Computed values

| formula | case | theory | remark | result |
|---|---|---|---|---|
| SiGe (F-43m) with V on 3.12% of the Ge sites (7.3×10²⁰ cm⁻³) | ordered alloy, periodic array of neutral dopants, at the undoped r2SCAN lattice | r2SCAN meta-GGA | not checked against measurements | mean linear lattice strain if the cell were freed 0.121 %; linear lattice strain per dopant density 1.66 Å³; theoretical change in the band gap from the dopants' lattice strain alone 0.006 eV |
| InGaZnO4 (R3m) with Ti on 4% of the Zn sites (4.9×10²⁰ cm⁻³) | crystal with Ga and Zn in separate layers, periodic array of neutral dopants, at the undoped r2SCAN lattice | r2SCAN meta-GGA | not checked against measurements | mean linear lattice strain if the cell were freed 0.170 %; lattice strain along c if the cell were freed 0.216 %; lattice strain perpendicular to c if the cell were freed 0.147 %; linear lattice strain per dopant density 3.47 Å³; theoretical change in the band gap from the dopants' lattice strain alone -0.021 eV |
| 2H-WSe2 (P63/mmc) with N on 1% of the Se sites (3.2×10²⁰ cm⁻³) | bulk layered crystal, periodic array of neutral dopants, at the undoped r2SCAN+rVV10 lattice | r²SCAN+rVV10 | not checked against measurements | mean linear lattice strain if the cell were freed -0.089 %; lattice strain along c if the cell were freed -0.079 %; lattice strain perpendicular to c if the cell were freed -0.094 %; linear lattice strain per dopant density -2.77 Å³; theoretical change in the band gap from the dopants' lattice strain alone -0.003 eV |
| In2O3 (Ia-3) with Mn on 3.12% of the In sites (9.5×10²⁰ cm⁻³) | periodic array of neutral dopants, site beside 6 O, at the undoped r2SCAN lattice, site symmetry 2 | r2SCAN meta-GGA | not checked against measurements; another form is close in energy, and other methods may prefer it | mean linear lattice strain if the cell were freed -0.187 %; linear lattice strain per dopant density -1.96 Å³; theoretical change in the band gap from the dopants' lattice strain alone 0.032 eV |
| 3C-SiC (F-43m) with Cd on 6.25% of the Si sites (3.0×10²¹ cm⁻³) | periodic array of neutral dopants, at the undoped r2SCAN lattice | r2SCAN meta-GGA | not checked against measurements | mean linear lattice strain if the cell were freed 1.042 %; linear lattice strain per dopant density 3.45 Å³; theoretical change in the band gap from the dopants' lattice strain alone 0.020 eV |
| O-substituted 2H-MoTe2 (P63/mmc, 2.08% of Te replaced, N_O = 5.4×10²⁰ cm⁻³) | layered bulk crystal, periodically repeated neutral dopants, lattice parameters fixed at the undoped r2SCAN+rVV10 values | r²SCAN+rVV10 | not checked against measurements | mean linear lattice strain if the cell were freed -0.233 %; lattice strain along c if the cell were freed 0.349 %; lattice strain perpendicular to c if the cell were freed -0.524 %; linear lattice strain per dopant density -4.31 Å³; theoretical change in the band gap from the dopants' lattice strain alone 0.032 eV |
| heavily doped GaP (F-43m) with 3.12% substitution of Ga by Ge ([Ge] = 7.7×10²⁰ cm⁻³) | host at its undoped r2SCAN lattice constants, with an ordered array of neutral impurities | r2SCAN meta-GGA | not checked against measurements | mean linear lattice strain if the cell were freed 0.053 %; linear lattice strain per dopant density 0.69 Å³; theoretical change in the band gap from the dopants' lattice strain alone 0.003 eV |
| cubic SiC (3C, F-43m) with 6.25% of the carbon atoms replaced by lead (3.0×10²¹ cm⁻³) | host at its undoped r2SCAN lattice constants, with an ordered array of neutral impurities | r2SCAN meta-GGA | not checked against measurements | mean linear lattice strain if the cell were freed 2.570 %; linear lattice strain per dopant density 8.50 Å³; theoretical change in the band gap from the dopants' lattice strain alone 0.050 eV |
| tetragonal SnO2 (P42/mnm) with 4.17% of the Sn atoms replaced by Se (1.1×10²¹ cm⁻³) | host at its undoped r2SCAN lattice constants, with an ordered array of neutral impurities | r2SCAN meta-GGA | not checked against measurements | mean linear lattice strain if the cell were freed -0.029 %; lattice strain along c if the cell were freed -0.007 %; lattice strain perpendicular to c if the cell were freed -0.039 %; linear lattice strain per dopant density -0.25 Å³; theoretical change in the band gap from the dopants' lattice strain alone 0.009 eV |
| heavily S-doped InN (P6₃mc) at a doping level of 8.9×10²⁰ cm⁻³ (2.78% of N replaced) | host at its undoped r2SCAN lattice constants, with an ordered array of neutral impurities | r2SCAN meta-GGA | not checked against measurements | mean linear lattice strain if the cell were freed 0.539 %; lattice strain along c if the cell were freed 0.661 %; lattice strain perpendicular to c if the cell were freed 0.478 %; linear lattice strain per dopant density 6.05 Å³ |
| Nb-substituted 2H-MoTe2 (P63/mmc, 4.17% of Mo replaced, N_Nb = 5.4×10²⁰ cm⁻³) | layered bulk crystal, periodically repeated neutral dopants, lattice parameters fixed at the undoped r2SCAN+rVV10 values | r²SCAN+rVV10 | not checked against measurements; rough, as the carriers share unlike valleys | mean linear lattice strain if the cell were freed -0.009 %; lattice strain along c if the cell were freed -0.587 %; lattice strain perpendicular to c if the cell were freed 0.280 %; linear lattice strain per dopant density -0.16 Å³; theoretical change in the band gap from the dopants' lattice strain alone -0.038 eV |
| cubic BN (F-43m) doped with C on 1.56% of the N sites (1.3×10²¹ cm⁻³) | neutral dopant in a 3m configuration, repeated periodically, cell clamped at the dopant-free r2SCAN lattice | r2SCAN meta-GGA | not checked against measurements; another form is close in energy, and other methods may prefer it | mean linear lattice strain if the cell were freed 0.095 %; linear lattice strain per dopant density 0.71 Å³; theoretical change in the band gap from the dopants' lattice strain alone -0.004 eV |